Calculated properties

Task: estimate the DFT (PBEsol) result for hexagonal Sn2MnZr6 [P-62m] (at a pressure of 4 GPa).
Answer: DOS near E_F (about ±0.2 eV) 1.061 states/eV per atom

Task: estimate the r2SCAN meta-GGA result for orthorhombic Ga5NiMoHf [Pmm2].
Answer: volume 15.3 Å³ per atom

Q: What does DFT (PBEsol) give for tetragonal ZnPd4Co [P4/mmm] (at a pressure of 6 GPa)?
A: The volume is 13.3 Å³ per atom.

Task: estimate the PBEsol+DMFT result for orthorhombic CuSrO2 ([010] axis strained uniaxially by -2%).
Answer: largest paramagnetic-state d-shell local moment at long times 0.924 μ_B and max. instantaneous d moment 0.971 μ_B

Task: estimate the HSE06+D3(BJ) result for orthorhombic SnH3BrClF [Pnma].
Answer: electron effective mass 2.02 m₀

Task: estimate the DFT (PBEsol) result for trigonal ThNa2Sb2 [P-3m1].
Answer: volume 30.9 Å³ per atom

Q: What does DFT-LDA give for TaSi2C3 [P3m1] (at 6 GPa)?
A: The DOS near E_F (about ±0.4 eV) is 0.213 states/eV per atom.

Q: What does HSE06 hybrid DFT give for hexagonal AlZnV4C2 [P-6m2] ([1-100] axis strained uniaxially by +3%)?
A: The DOS near E_F (about ±0.2 eV) is 0.387 states/eV per atom, the energy relative to the unstrained structure is 9.330 meV per atom and the uniaxial stress (tension positive) is 9.017 GPa.